Compound; Theory; Distance to the nearest W atom (at the easiest hop's saddle) [Å]; Height above the clean surface's outermost atom (at the easiest hop's saddle) [Å]; Bader charge (at the easiest hop's saddle) [e]; Magnitude of its Hirshfeld spin moment (at the easiest hop's saddle) [μB]
a single Mo adatom on W(110) under 1.5% of biaxial compression; r2SCAN+rVV10; 2.39; 1.90; -0.01; 0.00